DFT results

| compound | symmetry | theory | remark | result |
|---|---|---|---|---|
| As2BaSi2 | P42mc | r2SCAN+rVV10 | - | bandgap pressure coefficient αP -33.9 meV/GPa; computed dE_g/d ln V 2.01 eV; computed direct band gap deformation potential ∂Eg,dir/∂ln V 2.14 eV; bulk modulus 59.4 GPa |
| AuBa2P | R3m | r2SCAN+rVV10 | - | bandgap pressure coefficient αP -5.5 meV/GPa; computed dE_g/d ln V 0.16 eV; computed direct band gap deformation potential ∂Eg,dir/∂ln V -0.25 eV; bulk modulus 29.4 GPa |
| Ag2AlSbTe4 | I-4 | r2SCAN+rVV10 | - | bandgap pressure coefficient αP -44.7 meV/GPa; computed dE_g/d ln V 1.95 eV; computed direct band gap deformation potential ∂Eg,dir/∂ln V 1.08 eV; bulk modulus 43.7 GPa |
| Bi11Co2O20 | P1 | r2SCAN+U | - | bandgap pressure coefficient αP -119 meV/GPa; computed dE_g/d ln V 5.43 eV; computed direct band gap deformation potential ∂Eg,dir/∂ln V 5.43 eV; normalized volume derivative of the magnetic moment, (V/M)(dM/dV) 0.00; bulk modulus 45.5 GPa |
| GeS4Yb2 | P21/m | r2SCAN meta-GGA | - | bandgap pressure coefficient αP -11.1 meV/GPa; computed dE_g/d ln V 0.44 eV; computed direct band gap deformation potential ∂Eg,dir/∂ln V 0.25 eV; bulk modulus 40.2 GPa |
| La2MgMnSe5 | Cmc21 | r2SCAN meta-GGA | - | bandgap pressure coefficient αP -32.0 meV/GPa; computed dE_g/d ln V 1.99 eV; computed direct band gap deformation potential ∂Eg,dir/∂ln V 1.71 eV; normalized volume derivative of the magnetic moment, (V/M)(dM/dV) 0.13; bulk modulus 62.4 GPa |
| As2Ba3Ca3P4 | P-62m | r2SCAN+rVV10 | - | bandgap pressure coefficient αP -0.1 meV/GPa; computed dE_g/d ln V 0.00 eV; computed direct band gap deformation potential ∂Eg,dir/∂ln V 0.82 eV; bulk modulus 46.9 GPa |
| β-NaFeO2-type GaLiS2 | - | r2SCAN meta-GGA | - | bandgap pressure coefficient αP 81.2 meV/GPa; computed dE_g/d ln V -3.83 eV; computed direct band gap deformation potential ∂Eg,dir/∂ln V -3.83 eV; bulk modulus 47.2 GPa |
| HoO2Rb | R-3m | r2SCAN meta-GGA | 4f levels left out | bandgap pressure coefficient αP 9.5 meV/GPa; computed dE_g/d ln V -0.86 eV; computed direct band gap deformation potential ∂Eg,dir/∂ln V -0.23 eV; bulk modulus 90.4 GPa |
| AgF3K | Pnma | r2SCAN meta-GGA | - | bandgap pressure coefficient αP -43.0 meV/GPa; computed dE_g/d ln V 2.13 eV; computed direct band gap deformation potential ∂Eg,dir/∂ln V 1.57 eV; normalized volume derivative of the magnetic moment, (V/M)(dM/dV) 0.04; bulk modulus 49.6 GPa |
| Ag2BiAsS4 | Imma | r2SCAN meta-GGA | - | bandgap pressure coefficient αP -31.9 meV/GPa; computed dE_g/d ln V 2.34 eV; computed direct band gap deformation potential ∂Eg,dir/∂ln V 0.49 eV; bulk modulus 73.3 GPa |
| Br2Hg | P-3m1 | r2SCAN+rVV10 | - | bandgap pressure coefficient αP -29.8 meV/GPa; computed dE_g/d ln V 0.58 eV; computed direct band gap deformation potential ∂Eg,dir/∂ln V -0.91 eV; bulk modulus 19.5 GPa |